* the reaction cyclo[CCHCH(O)CHCH]* → cyclo[CCCH(O)CHCH]* + H* on Ir(211): optB88-vdW//rev-vdW-DF2 (remark: the same calculation in rev-vdW-DF2 missed its lab check) forward barrier Ea,fwd, referenced to the adsorbed reactant 0.84 eV